1. cubic MgZn2P2 (space group F-43m): HSEsol energy of formation -0.4 eV per atom
2. LaB3O6 (space group C2): HSE06 energy of formation -2.8 eV per atom
3. monoclinic Ca2ThHfO6 (space group P21/c): r2SCAN energy of formation -3.6 eV per atom
4. MgSnSe3 (space group P42/mnm): r²SCAN+rVV10 energy of formation -0.8 eV per atom
5. Sr2BiNiO6 (space group I4/m): r2SCAN energy of formation -1.9 eV per atom
6. tetragonal CsPb2Br5: r²SCANh energy of formation -1.4 eV per atom
7. YSc4Si3 (space group P-31m): PBE energy of formation -0.7 eV per atom
8. monoclinic Mn2TiO6 (space group C2/m): r²SCAN+U energy of formation -2.3 eV per atom
9. monoclinic LuThPt2 (space group P21/m): r2SCAN energy of formation -1.4 eV per atom
10. monoclinic Be2MoI2Cl5 (space group Pc): r²SCAN+U energy of formation -1.2 eV per atom
11. Si2N3H (space group Cmc21): HSE06 energy of formation -1.0 eV per atom
12. tetragonal SrPb (space group P4/mmm): PBE energy of formation -0.5 eV per atom
13. Na3NbO4 (space group Pmn21): r2SCAN energy of formation -2.4 eV per atom
14. Cs3Ru4P5 (space group C2/m): r²SCAN+rVV10 energy of formation -0.7 eV per atom
15. cubic Ag3TaTe4 (space group P-43m): r²SCAN+rVV10 energy of formation -0.2 eV per atom
16. Ni3ZnC (space group Pm-3m): r2SCAN energy of formation 0.0 eV per atom
17. monoclinic NiPdF4 (space group P21/c): r2SCAN energy of formation -1.8 eV per atom
18. tetragonal Sr2Cu3O4Br2 (space group I4/mmm): PBE energy of formation -1.4 eV per atom
19. rhombohedral Lu2ZnTiO6 (space group R3): r2SCAN energy of formation -3.2 eV per atom
20. orthorhombic SmPtH5 (space group Pmc21): r2SCAN energy of formation -0.5 eV per atom
21. monoclinic BaSiSe3 (space group C2/m): r²SCAN+rVV10 energy of formation -1.3 eV per atom
22. V3BC2 (space group Cmcm): PBE energy of formation -0.6 eV per atom
23. trigonal ZrTa2V6 (space group P-3m1): PBE energy of formation 0.0 eV per atom
24. hexagonal lead manganite (space group P63/mmc): PBE energy of formation -1.4 eV per atom
25. rhombohedral Na2Al2Si3C5 (space group R3m): HSE06 energy of formation 0.1 eV per atom
26. monoclinic KLiAl2S4 (space group P21): r²SCAN+rVV10 energy of formation -1.4 eV per atom
27. orthorhombic sulfur(II) bromide (space group Aea2): r²SCAN+rVV10 energy of formation 0.1 eV per atom
28. orthorhombic NaFe3O5 (space group Pnnm): r²SCAN+U energy of formation -1.7 eV per atom
29. tetragonal BaPtSn2As (space group I4mm): PBE energy of formation -0.7 eV per atom
30. monoclinic Fe2O3·2H2O (space group C2): r²SCAN+U+rVV10 energy of formation -1.3 eV per atom
31. orthorhombic BaCdAu2(CN)6 (space group Imm2): r2SCAN energy of formation 0.0 eV per atom
32. triclinic Si2Te3I2 (space group P-1): r²SCAN+D4 energy of formation -0.2 eV per atom